Calculated properties

compound, symmetry, case, theory, remark, electron affinity [eV], measured
AlHfN2F(11-20), P-6m2, 8.3 Å film, optB88-vdW, -, 3.8, -
Sb4S3Se3, P2/m, "ultrathin sheet, 1 layer", HSE06@PBE, -, 4.7, -
Ga2AlPAs2, Imm2, "(010) surface, 18.0 Å film", DFT-PBE, -, 4.2, -
Sn2SSe, Amm2, "ultrathin sheet, 2 layers", rev-vdW-DF2, doubtful, 3.8, -
GaAlPSb(11-20), P3m1, 8.2 Å film, PBE+D3(BJ), -, 3.8, -
BN, -, ultrathin sheet, DFT-PBE, -, 1.2, -
Cd5SeTe4(11-20), R3m, 9.2 Å film, DFT-HSE06, -, 3.8, -
beta-GaAlO3(001), -, 16.7 Å film, HSE06@PBE, -, 4.3, -
yttrium scandium indium nitride (Y3Sc2InN6), -, "(010) thin film, about 7 Å thick ({110} on the underlying tetragonal axes)", DFT-PBEsol, -, 2.7, -
tin germanide (SnGe), Pmna, "(100) surface plane, 4.3 Å film, hydrogen-capped", DFT-r2SCAN, -, 3.3, -
thenardite (Na2SO4), Fddd, "(001) surface plane, 12.3 Å film", DFT-PBEsol, -, 2.1, -
BiSbSTe2, R3m, "sheet, 1 layer", DFT-HSE06, "doubtful: the step to a band edge, which was taken from another method's bands, may not hold here", 4.7, -
Sn2SSe3, -, ultrathin sheet, DFT-r2SCAN, doubtful, 5.2, -
Pt2SSe3(010), Cm, 3.7 Å film, DFT-PBEsol, -, 4.3, -
gallium aluminum arsenide (GaAlAs2), P3m1, "(11-20) surface plane, 10.0 Å film", WC, -, 3.9, -
Cs2SiF6(110), Fm-3m, 12.5 Å film, DFT-PBE, -, 1.3, -
Ga2SeS, P3m1, "ultrathin sheet, 3 layers", PBE+D3(BJ), doubtful, 4.5, -
1T-HfSe2, P-3m1, "sheet, 2 layers", HSE06@PBE, -, 4.7, -
HfTi2Si3C6, Cm, "(010) surface, 9.7 Å film", DFT-PBEsol, -, 3.8, -
zinc fluoride (ZnF2), -, "(001) thin film, about 8 Å thick", DFT (LDA), -, 4.5, -
InGaSeTe, -, "neutral tellurium-on-selenium antisite in a sheet, 36-atom cell", DFT-HSE06, doubtful, 3.8, -
magnesium silicide (Mg2Si), -, "(111) thin film, about 15 Å thick", HSE06@PBE, -, 2.6, -
rutile TiO2(110), -, 13.1 Å film, TPSS, -, 5.3, "TiO2 (rutile, P42/mnm): electron affinity = 3.9 eV (approximate)"
ThGeO4, I41/amd, "(110) surface, 12.8 Å film", DFT-PBEsol, -, 3.6, -